Computed values

DFT-r2SCAN run on Ta3MoN2 (P4mm) finished: crystal density = 14.52 g/cm^3, ΔE vs. competing phases = 93 meV per atom, cohesive energy = 7.40 eV per atom, Fermi-level density of states = 0.34 per eV per atom
r2SCAN+rVV10 run on TlHoSe2 (R-3m) finished: crystal density = 7.78 g/cm^3 [measured: TlHoSe2 (monoclinic): density 7.4 g/cm³ (X-ray)]
r2SCAN+rVV10 run on CdZn2Se3 (Imm2, no. 44) finished: crystal density = 5.48 g/cm^3, ΔE vs. competing phases = 7 meV per atom, cohesive energy = 2.92 eV per atom
r2SCAN+rVV10 run on Mg24Zn7MnTe32 (P-43m, no. 215) finished: crystal density = 4.18 g/cm^3, ΔE vs. competing phases = 15 meV per atom, cohesive energy = 3.06 eV per atom
DFT-r2SCAN run on NaTlBaO3 (C2/c, no. 15) finished: crystal density = 7.02 g/cm^3, ΔE vs. competing phases = -2 meV per atom, cohesive energy = 4.00 eV per atom
DFT-r2SCAN run on TbAg8Al4 (I4/mmm) finished: crystal density = 8.22 g/cm^3, ΔE vs. competing phases = -10 meV per atom, Fermi-level density of states = 0.32 per eV per atom
r2SCAN+rVV10 run on Ag6SnF12 (R-3) finished: crystal density = 5.86 g/cm^3, ΔE vs. competing phases = 13 meV per atom, cohesive energy = 3.37 eV per atom, Fermi-level density of states = 0.42 per eV per atom
DFT-r2SCAN run on Sc3Mg2Pd3 (P63/mcm, no. 193) finished: crystal density = 5.57 g/cm^3, ΔE vs. competing phases = -1 meV per atom, cohesive energy = 4.17 eV per atom, Fermi-level density of states = 0.84 per eV per atom
DFT-r2SCAN run on ErMoO4Br (P-1) finished: crystal density = 5.56 g/cm^3, ΔE vs. competing phases = -21 meV per atom
DFT-r2SCAN run on La3IrO7 (Cmcm, no. 63) finished: crystal density = 7.50 g/cm^3, ΔE vs. competing phases = -3 meV per atom, cohesive energy = 6.39 eV per atom
DFT-r2SCAN run on RbZn11 (I41/amd, no. 141) finished: crystal density = 6.75 g/cm^3, ΔE vs. competing phases = 51 meV per atom, cohesive energy = 1.44 eV per atom, Fermi-level density of states = 0.22 per eV per atom
DFT-r2SCAN run on CuBe2GaTe4 (I-42m, no. 121) finished: crystal density = 5.51 g/cm^3, ΔE vs. competing phases = 19 meV per atom, cohesive energy = 3.31 eV per atom
DFT-r2SCAN run on Y15MoPt16P16 (Fmm2, no. 42), no spin finished: crystal density = 9.33 g/cm^3, cohesive energy = 5.84 eV per atom, Fermi-level density of states = 0.402 per eV per atom
r2SCAN+D4 run on Ho2Te5 (Cmcm, no. 63) finished: crystal density = 7.85 g/cm^3, ΔE vs. competing phases = 21 meV per atom, Fermi-level density of states = 0.16 per eV per atom
revTPSS run on V5Ge (P42/mmc, no. 131) finished: crystal density = 6.90 g/cm^3, Fermi-level density of states = 1.23 per eV per atom
r2SCAN+rVV10 run on Cs2PbBr6 (Fm-3m) finished: crystal density = 4.94 g/cm^3, ΔE vs. competing phases = 2 meV per atom, cohesive energy = 2.82 eV per atom